Within ωB97M-V//r²SCAN+rVV10, the ligand transfer F* + Hacac → acac* + HF, which hands acac to a top Li atom (originally bonded to 5 F) on LiF (100) surface (1.18 nm² cell) (remark: not checked against measurements; other bonds change too; the ligand ends on another atom) is found to have a reaction energy at infinite separation of both reactants and products of 0.95 eV.
Within HSE06 on r²SCAN geometries, an O atom (bonded to 2 Ga and 2 Zn at 1.88 to 2.06 Å) in amorphous In-Ga-Zn oxide (In:Ga:Zn = 2:3:1) (defect-free, quenched sample 5) (remark: such values missed their lab check; a learned potential made the glass) is found to have a C_Q(¹⁷O) of 1.45 MHz.